{"formula": "Hg2STe", "sg": "I-42d", "xc": "DFT (r2SCAN)", "volumetric mass density [g/cm3]": 7.650, "mean NN distance [Å]": 2.649, "a [Å]": 6.250, "lattice constant c [Å]": 12.47, "⟨d_NN⟩ (Hg site, 4-fold coordination) [Å]": 2.709}